DFT results

rutile GeO2 (space group P42/mnm), Sn on Ge's site, neutral by r²SCAN → d_Sn–O (6 nearest O) 2.01 Å, k_stretch(Sn–O) for the 6 nearest O atoms 12.2 eV/Å²
Si2N2O (space group Cmc21), Ti migration by the interstitial mechanism, path: the lowest for long-range travel along one line, charge +2 by r²SCAN (remark: not checked against measurements) → migration energy ΔEm 0.90 eV